When the gas-phase dissociative ionization e⁻ + SbMe2(NEt2) → SbMe(NEt2) + CH3⁺ + 2 e⁻ is calculated with r2SCAN-D4//ωB97X-D3(BJ) (remark: not checked against measurements), the thermochemical threshold at 0 K is 12.32 eV.
When the CO-loss channel of dissociative electron attachment to gaseous Rh(CO)(NH$_3$), with Rh(NH$_3$)⁻ formed as loosely held pieces is calculated with PBE0-D3(BJ)//ωB97X-D3(BJ) (remark: not checked against measurements), the thermochemical threshold at 0 K is 2.36 eV.
We ran B2GP-PLYP-D3(BJ)//ωB97X-D3(BJ) on the gas-phase dissociative electron attachment e⁻ + InCl2(hfac) → InCl(hfac) + Cl⁻ (hfac: hexafluoroacetylacetonato) (remark: not checked against measurements) and found that its thermochemical threshold at 0 K is 0.31 eV.
We ran B2GP-PLYP-D3(BJ)//ωB97X-D3(BJ) on the gas-phase ion-pair formation e⁻ + PCl2(hmds) → PCl2⁻ + hmds⁺ (rearranged) + e⁻ (hmds: bis(trimethylsilyl)amido) (remark: not checked against measurements) and found that its thermochemical threshold at 0 K is 7.74 eV.
When the gas-phase ion-pair formation e⁻ + AsH(NEtMe)2 → AsH(NEtMe)⁻ + NEtMe⁺ (rearranged) + e⁻ is calculated with r2SCAN-D4//ωB97X-D3(BJ) (remark: not checked against measurements), the thermochemical threshold at 0 K is 6.49 eV.
We ran ωB97M-V//ωB97X-D3(BJ) on the gas-phase dissociative electron attachment e⁻ + V(NtBu)F3 → V(NtBu)F2⁻ + F (remark: not checked against measurements) and found that its thermochemical threshold at 0 K is 3.05 eV.
We ran CCSD(T)//ωB97X-D3(BJ) on the gas-phase ion-pair formation e⁻ + Mn(OH)(CO)3 → Mn(OH)(CO)2⁻ + CO⁺ + e⁻ (remark: not checked against measurements; some of this molecule's thresholds have a large triples correction; a ground state's spin is unsure) and found that its thermochemical threshold at 0 K is 14.32 eV.
We ran r2SCAN-D4//ωB97X-D3(BJ) on the process e⁻ + MgH(NiPr$_2$) → MgH + NiPr$_2$⁻ (dissociative attachment, gas phase) (remark: not checked against measurements) and found that its thermochemical threshold at 0 K is 2.18 eV.